HSE06 on r2SCAN geometries gives an O atom (bonded to 2 Ga and 1 Zn; 2.49 Å from the defect) at an O vacancy holding one H (charge -1; as H on metal; the missing O was bonded to 2 Ga and 1 Zn; nearest metals Zn at 1.7 Å, Ga at 1.9 Å, Zn at 2.5 Å, Zn at 3.0 Å and Ga at 3.1 Å) in amorphous Ga-Zn oxide (Ga:Zn = 1:1) (remark: such values missed their lab check; a learned potential made the glass; metals trap two of the electrons; includes a lasting rearrangement of the glass) a quadrupole coupling C_Q of ¹⁷O of 4.73 MHz.
HSE06 on r2SCAN+rVV10 geometries gives a free-standing (001) film of 6 cation layers cut from polar orthorhombic (Pca21) ZrO2 (polar axis c, with 1 × (NH2⁻ added on the positive face and H⁺ added on the negative face) per 27 Å² cell) (remark: not checked against measurements; rough, as the bare film leaves this phase) an energy change from the bare film (per pair of charges put on the faces, taking up NH3, negative if favorable) of 0.184 eV.
CCSD(T)//ωB97X-D3(BJ) predicts that the gas-phase dissociative electron attachment e⁻ + Hnacnac → CH3NC(CH3)CHCCH3 + NHMe⁻ (parent molecule: N,N'-dimethyl-2,4-pentanediimine (enamine)) (remark: not checked against measurements) has a thermochemical threshold energy at 0 K of 3.95 eV.
r2SCAN ΔSCF on HSE06 geometries predicts that a Si atom (bonded to 4 O at 1.58 to 1.69 Å; 2.7 Å from the defect's centre; 1.0 Å into the amorphous SiO2 from the interface) at an O vacancy with added H (charge +1; 0.4 Å into the orthorhombic Hf0.5Zr0.5O2 from the interface) in a stack of o-phase Hf0.5Zr0.5O2(100) on an amorphous SiO2 layer (remark: atoms' shifts narrowly missed their lab check; one small model of the interface; the alloy is an ordered stand-in; includes a wider rearrangement of the stack; the frozen core made Si's shifts 12% too large in test molecules) has a core-level Si 2p binding-energy shift (relative to the same atom without the defect) of 0.56 eV.
r2SCAN+rVV10 gives the reaction B-O + HBr → B-Br + H-O of one molecule with one B-O bond in borophosphosilicate glass (Si28B6P4O75, B:P:Si = 3:2:14) (one typical site, d(B–O) = 1.35 Å, ∠B–O–Si = 142°, attacked B coordination 3 O, leaving O coordination 1 B + 1 Si) (remark: barely checked against measurements; the glass is a bond-switching model; probably about 0.2 eV too low, to judge by coupled cluster on molecules; the highest of 2 saddles) a transition-state energy (relative to the free gas and the empty glass) of 1.51 eV and an activation barrier (from the molecule's lowest state beside the bond) of 1.59 eV.
PBEsol ΔSCF on r2SCAN+rVV10 geometries predicts that a C atom (in C2H5Al; bonded to 2 H and Al, and to 3 Ta of the surface) of reacted AlMe3 (split into C2H5Al (on Ta), H (on Ta) and CH3 (on Ta)) on clean Ta(110) (θ = 0.81 nm⁻²) (remark: not checked against measurements; other products may be lower) has a core-level C 1s binding-energy shift (relative to C bonded to 3 H and Al in gaseous AlMe3, after adding the adsorbate-free surface's work function) of -1.01 eV.
DFT (PBEsol) gives the band of the S-H stretch of weakly hydrogen-bonded SH bonded to Ge (the lower in wavenumber of 2 such; one mode per cell) at the reacting site after the step S-H* + Hf(NMe2)4 → S-Hf(NMe2)3* + HNMe2 on Ge(100)-(2×1) surface made up of H–Ge–Ge–SH dimers with all SH groups on one side of the row (in-plane cell area of 1.3 nm²) (remark: the product may have lower forms) a harmonic wavenumber of 2278 cm-1.
r2SCAN+rVV10 on rev-vdW-DF2 geometries gives an ordered monolayer of the carboxylic acid C11H5F17O2 (R-COOH → RCOO* + ½ H2, R = 1H,1H,2H,2H-perfluorodecyl) on clean Re(0001) (3.05 × 10¹⁴ molecules/cm², 1 per cell) (remark: not checked against measurements) a reaction energy per molecule (from the uncoated surface and the gas, negative if favourable) of -2.43 eV and a work function of the uncoated surface of 5.17 eV.
B2GP-PLYP-D3(BJ)//ωB97X-D3(BJ) predicts that the gas-phase dissociative electron attachment e⁻ + Cu(OH)(iPr-amd) → Cu(iPr-amd)⁻ (rearranged) + OH (iPr-amd: N,N'-diisopropylacetamidinato) (remark: not checked against measurements; the double hybrid and the other functionals disagree) has a thermochemical threshold energy at 0 K of 1.77 eV.
PBEsol ΔSCF on r2SCAN+rVV10 geometries gives a Mo atom (bonded to 6 C) of intact adsorbed Mo(CO)6 on bare Pt(111) (coverage 0.94 per nm²) (remark: its lab check passed, but had no case like this; its calibration, in a metal, may not carry over; at best metastable, as a reacted form is lower; less sure for a transition metal in a compound) a core-level Mo 3d5/2 binding energy (from the Fermi level, calibrated to one measured line) of 227.82 eV.
r2SCAN meta-GGA gives an O atom (bonded to 3 In and 1 Zn; 2.66 Å from the defect) at an O vacancy holding one H (charge +1; as H on metal; the missing O was bonded to 1 In, 1 Ga and 2 Zn; nearest metals Ga at 1.8 Å, Zn at 2.2 Å, In at 2.5 Å, Zn at 2.9 Å and Ga at 3.2 Å) in amorphous In-Ga-Zn oxide (In:Ga:Zn = 1:1:2) (remark: such values missed their lab check; a learned potential made the glass; the sign means little, as η is near 1) a quadrupole coupling C_Q of ¹⁷O of 1.68 MHz and a field-gradient asymmetry η of 0.97.
r2SCAN+rVV10 gives a shorted capacitor of tetragonal (P4mm) PbZr0.5Ti0.5O3 (001) between Ru(0001) electrodes (11 cation planes thick, ending in (Zr,Ti)O2, ordered alloy, hcp Ru strained to fit the film, abrupt single-domain model, planes counted from the interface that the polarization points away from) (remark: not checked against measurements) an out-of-plane polar cation-anion offset in cation plane 7 of 0.35 Å, an out-of-plane polar cation-anion offset in cation plane 8 of 0.46 Å, an out-of-plane polar cation-anion offset in cation plane 9 of 0.35 Å, an out-of-plane polar cation-anion offset in cation plane 10 of 0.44 Å and an out-of-plane polar cation-anion offset in cation plane 11 of 0.33 Å.
HSE06 hybrid DFT predicts that the (Si(B)–V(N)) defect complex in hexagonal boron nitride (at the measured lattice, charge -1, spin 1/2, about C2 symmetry, nucleus: B with 3 N at 1.43 to 1.47 Å, 3.02 Å from the atom with the most spin, mean of 2 alike) (remark: in a test radical the isotropic part was over 25% off the all-electron value) has a principal ¹¹B hyperfine value (smallest in size) of 1.91 MHz, a principal ¹¹B hyperfine value (middle in size) of 2.33 MHz, a principal ¹¹B hyperfine value (largest in size) of 3.88 MHz and a core-polarization part of the isotropic ¹¹B hyperfine coupling of -0.45 MHz.
r2SCAN + harmonic transition-state theory predicts that an In dangling bond with two P and one O back bonds near the interface between Al2O3 and In-terminated InP(001) (0.4 Å into the InP from interface 2, the lower cation-terminated (001) face of InP against Al2O3, total charge 0, reaction: In-H → H in one of that atom's back bonds) (remark: one path at one site in one model; the bonds that change differ from those named; the products have a lower arrangement; only H's modes are counted; no tunnelling; not checked against measurements) has a kinetic isotope effect on the reverse rate, hydrogen over deuterium (at 125 °C) of 2.4 and a kinetic isotope effect on the reverse rate, hydrogen over deuterium (at 400 °C) of 1.8.
HSE06 ΔSCF on r2SCAN geometries gives the (B(C)–B(C)) defect complex in 4H-carborundum (4H polytype, charge 0, on the C site with 4 Si at 1.89 Å, atom: Si with 2 C at 1.84 to 1.85 Å and 2 B at 1.97 to 1.98 Å, 2.0 Å from the defect) (remark: such values missed their lab check; the frozen core may make Si's shifts 10 to 20% too large) a core-level Si 2p binding-energy shift (relative to the same site in the perfect crystal) of -0.59 eV and a core-level Si 2p binding-energy shift (relative to the mean over Si's sites in the perfect crystal) of -0.57 eV.
optB88-vdW//rev-vdW-DF2 gives HCHO(ads) → HCO(ads) + H(ads) on Ru(0001) at a PhEt precoverage of 1.3 nm⁻² (1.59 nm² cell, PhEt: ethylbenzene) (remark: not checked against measurements; an adsorbed state may be short-lived) a reaction energy (each species adsorbed separately) of -0.47 eV.
ωB97X-D3(BJ) gives the gas-phase protolysis ReF6 + (CH3)2NNH2 → Re(CH3N(CH3)NH)F5 + HF a Re-N distance (new bond in the first product) of 2.02 Å, a Re-N Mayer bond order (new bond in the first product) of 1.58, a Hirshfeld charge on the Re in the first product of 0.74 e, a H-F distance (new bond in the second product) of 0.93 Å and a H-F Mayer bond order (new bond in the second product) of 0.97.
r2SCAN meta-GGA predicts that an O atom (bonded to 3 In and 1 Zn; to 3 In without the defect; 2.84 Å from the defect) at an O vacancy with one H 4.1 Å away (charge -1; as H on metal; the missing O was bonded to 3 In and 1 Ga; the metals nearest to the vacant site are In at 1.6 Å, In at 1.7 Å, In at 2.5 Å, In at 3.3 Å and In at 3.4 Å) in amorphous phase of In-Ga-Zn-O with 4:1:1 cation stoichiometry (remark: not checked against measurements; a learned potential made the glass; it may ionize in a larger cell; metals trap two of the electrons, and in HSE06 such forms are almost never as stable as charge +1; without the cell's charged background, about 0.2 eV higher per unit of positive charge; with the core hole its sign may differ) has an initial-state O 1s binding-energy shift (relative to its element's mean in the defect-free film) of -0.31 eV and an initial-state O 1s binding-energy shift (relative to the same atom without the defect) of 0.38 eV.
r2SCAN ΔSCF gives the (Sc(Ga)–F(i)) defect complex in wurtzite gallium mononitride (charge -1, atom: N with 3 Ga at 1.90 to 1.97 Å and 1 Sc at 2.11 Å, 2.1 Å from the defect) (remark: such values missed their lab check) a core-level N 1s binding-energy shift (relative to the perfect crystal) of -1.11 eV, an initial-state part of the N 1s shift (relative to the perfect crystal) of -1.19 eV and a final-state (screening) part of the N 1s shift (relative to the perfect crystal) of 0.08 eV.
HSE06 hybrid DFT gives Ni on Ti's site in tetragonal PbTiO3 in P4mm (remark: this method missed its lab check on levels) a zero phonon line (electron capture at charge -1) of 2.74 eV, a relaxation energy (electron capture at charge -1) of 0.97 eV, a mean phonon energy (electron capture at charge -1) of 54 meV, a lower bound on the Huang Rhys factor (electron capture at charge -1) of 17.9, a classical barrier to nonradiative capture (electron capture at charge -1) of 0.81 eV and an emission peak if radiative (electron capture at charge -1) of 1.77 eV.
r2SCAN on r2SCAN+rVV10 geometries predicts that a free-standing (001) film of 6 cation layers cut from brookite (Pbca) TiO2 (indexed on a 9.2 × 5.4 × 5.1 Å cell, with 1 × (O replaced by 2 Cl) on each face per 50 Å² cell) (remark: not checked against measurements) has a surface energy (mean of both faces, relative to the crystal and free HCl and H2O at 0 K) of 0.59 J/m², an energy change from the bare film (per O replaced by 2 Cl, taking up HCl and giving off H2O, negative if favorable) of -1.726 eV and a magnitude of the difference between its faces' vacuum levels of 0.00 eV.
r2SCAN meta-GGA gives H interstitial in an amorphous In-Y mixed oxide (In:Y = 5:1 by moles of metal) (q = +1, O–H group with O–In = 2.17, 2.24, 2.52 Å and H···O = 2.14 Å to the next O) (remark: a learned potential made the glass; this method's wavenumbers just missed their lab check) a harmonic O-H stretch wavenumber of 3601 cm-1, a O-H bond length of 0.973 Å and a Bader charge of H of 0.56 e.
r2SCAN meta-GGA predicts that wz-AlN:Zn,Si with 16.7% Zn and 16.7% Si as percentages of all cation sites (biaxially strained (+2%) (0001) film, single Al32Zn8Si8N48 SQS, coherent polarization reversal through the layered hexagonal phase) (remark: the same calculation in r2SCAN+rVV10 missed its lab check; real films switch at far lower fields) has an intrinsic coercive field from the path's steepest slope (forward) of 35.6 MV/cm and an intrinsic coercive field from the path's steepest slope (backward) of 35.5 MV/cm.
optB86b-vdW on r2SCAN geometries predicts that Y diffusion via vacancies in vanadium aluminium carbide (V2AlC) in P63/mmc (substitutional on the Al site, paired with V_Al) (remark: not checked against measurements; the host rearranges differently round the pair and the lone vacancy; in the lowest pair an atom of V has filled the Al vacancy and left its own site empty) has a solute-vacancy binding energy (positive if they attract) of 0.24 eV.
HSE06 hybrid DFT gives polar orthorhombic (Pca21) Hf0.75Zr0.25O2 with Ba on 6.25% of the cation sites and compensating vacancies on 3.12% of the O sites (stress-free, Hf23Zr7Ba2O62 SQS supercell, one configuration) (remark: not checked against measurements) a lattice constant a of 5.298 Å, a lattice constant b of 5.043 Å and a lattice constant c of 5.128 Å.
HISS predicts that a Si dangling bond with three O back bonds near the interface of SiO2 on 4H-SiC{0001} polar faces (4.6 Å into the amorphous SiO2 from interface 1, the Si face, (0001), of 4H-SiC against SiO2, total charge 0, reaction: Si-H + H2S → Si-SH + H2) (remark: one path at one site in one model; an end point may not be fully relaxed; the path dips below its end; the products have a lower arrangement; not checked against measurements) has an energy of the final state relative to the neutral passivated site alone and H2S in the gas of 0.24 eV.
r2SCAN meta-GGA gives an O atom (bonded to 3 In and 1 Zn; to 3 In without the defect; 2.72 Å from the defect) at an O vacancy with one H 2.5 Å away (charge -1; as H on metal; the missing O was bonded to 3 In; the metals nearest to the vacant site are In at 1.9 Å, In at 2.2 Å, In at 2.4 Å, In at 2.5 Å and Ga at 3.6 Å) in amorphous In-Ga-Zn oxide (In:Ga:Zn = 5:1:6) (remark: such values missed their lab check; a learned potential made the glass; it may ionize in a larger cell; metals trap two of the electrons, and in HSE06 such forms are almost never as stable as charge +1; includes a lasting rearrangement of the glass) a quadrupole coupling C_Q of ¹⁷O of 1.86 MHz and a field-gradient asymmetry η of 0.82.
r2SCAN meta-GGA gives an O atom (bonded to 2 In and 2 Zn; 3.26 Å from the defect) at an O vacancy with one H 3.5 Å away (charge -1; as H on metal; the missing O was bonded to 3 In and 1 Zn; the metals nearest to the vacant site are Zn at 1.5 Å, Zn at 1.7 Å, Zn at 1.8 Å, Zn at 2.4 Å and Zn at 3.2 Å) in InGaZnO4 in the amorphous phase (remark: such values missed their lab check; a learned potential made the glass; metals trap two of the electrons, and in HSE06 such forms are almost never as stable as charge +1; includes a lasting rearrangement of the glass) a quadrupole coupling C_Q of ¹⁷O of -3.10 MHz and a field-gradient asymmetry η of 0.76.
RPBE//r2SCAN+rVV10 gives the ligand transfer F* + AlF(CH3)2 → CH3* + AlF2(CH3), which hands CH3 to a top Zn atom (originally bonded to 4 F and 1 O) on fluorinated wurtzite ZnO(10-10) with 11.9 F/nm² (surface area of 1.34 nm² per cell) (remark: r2SCAN+rVV10 missed its lab check on barriers; a higher saddle may lie on the way; a more strongly bound state lies off this path; the surface is metastable, as it has a lower form) an overall barrier (largest rise from any state to a later one, desorption included) of 0.87 eV.
r2SCAN-D4/SMD//B3LYP-D4 gives Sn–O bond scission in Sn(OH)3-OSn(OH)3, a molecular model of SnO2, via acidic hydrolysis with H3O⁺ in water (3 additional explicit water molecules, 1 M etchant, hydrolysis) (remark: this method missed its lab check; the metal has fewer neighbors than in many solids, so may react far more easily than its film; the metal may hold too few waters; ωB97M-V's barriers on metals are below measured ones; forms with a further bridge, which can be much lower, were left out) a Gibbs energy barrier at 25 °C (largest rise from the reactants or any minimum reached first) of 44.6 kJ/mol and a log10 of the Eyring rate per bond in s⁻¹ (25 °C, 1 mol/L of etchant) of 5.0.
HSE06 hybrid DFT gives interstitial-type H defect near the boundary of non-crystalline La2O3 on non-crystalline SiO2 (a-La2O3 side, 3.1 Å from interface 1, nearest neighbors 1 La and 1 O (q = +1), 3 La (q = -1)) (remark: one site in one model) a net spin moment (charge state +1) of 0.00 μB, a length of the H atom's shortest bond, to O (charge state +1) of 0.966 Å and an intrinsic atomic orbital (IAO) charge of the H atom (charge state +1) of 0.35 e.
HSE06 ΔSCF on r2SCAN geometries gives the (Ge(Al)–Zr(Al)) defect complex in alpha-aluminum(III) oxide (charge 0, atom: Zr with 6 O at 2.05 to 2.14 Å and 1 Ge at 2.55 Å, part of the defect) (remark: such values missed their lab check, which had only other elements) a core-level Zr 3d binding-energy shift (relative to Zr on Al's site at charge +1) of -2.08 eV.